Simulation summary

Compound & Case & Theory & Remark & Length of the breaking Al-C bond in the transition state [Å] & Magnitude of the TS imaginary frequency with the slab atoms held fixed [cm^-1] & Bader charge on the adsorbate in the transition state (net) [e] & Change in forward activation energy on including zero-point energy [eV] \\
\hline
the reaction Al(Me-amd)(CH3)2* → Al(Me-amd)(CH3)* + CH3* on Al/Cu-terminated η2-CuAl(001) (axes b < c < a) & Me-amd: N,N'-dimethylacetamidinate & rev-vdW-DF2 & - & 2.47 & 37 & -0.37 & 0.00 \\
decomposition of adsorbed Al(CH$_3$)$_3$ to adsorbed Al(CH$_3$)$_2$ and adsorbed CH$_3$ on Mo(110) with 5.3 preadsorbed Cl atoms per nm² & 1.12 nm² of surface per periodic cell & rev-vdW-DF2 & the layer rearranges into a higher form than its reference, and a lower one may exist & 2.66 & 118 & -0.14 & -0.01 \\
reaction Al(C2H5)(hfac)* → Al(hfac)* + C2H5* on Al/Cu-terminated θ-CuAl2(101) & hfac: hexafluoroacetylacetonate & rev-vdW-DF2 & - & 2.66 & 72 & -1.19 & -0.04 \\